[r²SCAN] Ti5V7(10-10) surface (space group P-3m1, No. 164), 12.9 Å film: surface energy = 1.98 J/m2
[r²SCAN] KNOF2(100) surface (space group Pnma, No. 62), 3.4 Å film: surface energy = 0.19 J/m2
[HSE06] Sc4Ni2ZnGa (space group R-3m), (10-10) surface, 6.6 Å film (remark: doubtful: it includes the strain energy of another functional's geometry): surface energy = 1.48 J/m2
[PBEsol+D3] LaPbO2Cl(001) surface (space group P2_1/m, No. 11), 15.8 Å film: surface energy = 0.62 J/m2
[r²SCAN] ZrTi2Ni9(0001) surface (space group R-3m, No. 166), 6.2 Å film: surface energy = 2.51 J/m2
[AM05] ordered Rb0.5Na0.5PbAs(11-20) surface (space group P3m1, No. 156), 10.7 Å film (remark: doubtful: it includes the strain energy of another functional's geometry): surface energy = 0.39 J/m2
[r²SCAN] Ni2MnGa(100) surface (space group I4/mmm, No. 139), 3.7 Å film (remark: doubtful: it includes the strain energy of another functional's geometry): surface energy = 1.84 J/m2
[r²SCAN] BaSbAsO6(11-20) surface (space group P312, No. 149), 10.3 Å film: surface energy = 0.91 J/m2
[TM] YAu2Al2(100) surface (space group I4/mmm, No. 139), 4.1 Å film (remark: doubtful: it includes the strain energy of another functional's geometry): surface energy = 1.58 J/m2
[r²SCAN] V4Mo5 (space group I4/mmm), (110) surface, 6.5 Å film: surface energy = 2.98 J/m2
[MACE-MPA-0 (machine-learned potential)] SrRhAs(001) surface (space group P2_13, No. 198), 13.0 Å film: surface energy = 0.75 J/m2
[r²SCAN] Ta2TiO6(001) surface (space group P4_2/mnm, No. 136), 8.9 Å film: surface energy = 1.63 J/m2